Calculated properties

Calculations on the Va_Si⁰ defect in CaYPd5Si2 (P4/mmm) (36-atom cell) with HISS yield a density of states within about 0.4 eV of the Fermi level of 0.342 states/eV per atom. Calculations on Ti6Rh7Al16 (Fm-3m) with r2SCAN+rVV10 yield a density of states within about 0.4 eV of the Fermi level of 0.531 states/eV per atom. With r2SCAN+rVV10, we obtain for the Mg_Cu defect in Ba3Cu2Fe2O5Se2 (Fmmm) (1 in 4) (remark: not the ground state) a density of states within about 0.4 eV of the Fermi level of 0.176 states/eV per atom, a spin polarisation near the Fermi level of -75.79 %, a net spin moment of the cell of 18.84 μB and a largest spin moment on one atom of 3.775 μB. With DFT-HSE06, we obtain for ZrRuSi (P21/m) a density of states within about 0.4 eV of the Fermi level of 0.377 states/eV per atom. Calculations on the Sn_Ge defect (8-fold site) in Y2Pt4InGe3 (C222) (1 in 9) with DFT-r2SCAN yield a density of states within about 0.4 eV of the Fermi level of 0.471 states/eV per atom. With DFT (LDA), we obtain for Hf2Ge (I4/mcm) a density of states within about 0.4 eV of the Fermi level of 0.465 states/eV per atom. With DFT-PBEsol, we obtain for the Ba_Sr defect in Sr3Pt4Zn4 (I-43m) (8.33% Ba) a density of states within about 0.4 eV of the Fermi level of 0.355 states/eV per atom. With HSE03, we obtain for the Co_Ni defect in YNiSi (I41md) (1 in 10) a density of states within about 0.4 eV of the Fermi level of 0.565 states/eV per atom. Calculations on K substituting for Ba in Ba3Mg4Zn4 (I-42m) (1 in 9) with DFT-PBEsol yield a density of states within about 0.4 eV of the Fermi level of 0.793 states/eV per atom. Calculations on a neutral Ge vacancy (next to 2 Ge and 2 Sn) in Sn4SiGe3 (Pmm2) (32-atom cell) with rev-vdW-DF2 yield a density of states within about 0.4 eV of the Fermi level of 0.248 states/eV per atom. With DFT-r2SCAN, we obtain for Pb substituting for Al (next to 8 Al and 4 Ta) in Ta4Al5 (I4/mmm) (1 in 15) a density of states within about 0.4 eV of the Fermi level of 0.416 states/eV per atom. With DFT (LDA), we obtain for Pt6In8Si (R-3) a density of states within about 0.4 eV of the Fermi level of 0.268 states/eV per atom. Calculations on a neutral Fe-on-Ta antisite in Ta4FeP (P4/mcc) (24-atom cell) with AM05 yield a density of states within about 0.4 eV of the Fermi level of 0.846 states/eV per atom, a spin polarisation near the Fermi level of -3.10 %, a net spin moment of the cell of 1.308 μB and a largest spin moment on one atom of 1.808 μB. Calculations on the S_Te defect in InTe (Fm-3m) (1 in 16) with DFT-r2SCAN yield a density of states within about 0.4 eV of the Fermi level of 0.428 states/eV per atom. Calculations on ZrTiCu (P4/nmm) with r2SCAN-L yield a density of states within about 0.4 eV of the Fermi level of 0.783 states/eV per atom. Calculations on RuIn2 (P4/mmm) with vdW-DF3-opt2 yield a density of states within about 0.4 eV of the Fermi level of 0.483 states/eV per atom.